r²SCAN run on ThMnCo4 (P6_3/mmc, hexagonal) finished: theoretical VBM–CBM gap = 0.00 eV
HSE run on InReO4F2 (P-1, triclinic) finished: theoretical VBM–CBM gap = 4.92 eV
HSE run on NaTaSe2 (P6_3/mmc, hexagonal) finished: theoretical VBM–CBM gap = 0.92 eV
r2SCAN+U run on Li3CoFe5F18 (P321, trigonal) finished: theoretical VBM–CBM gap = 0.83 eV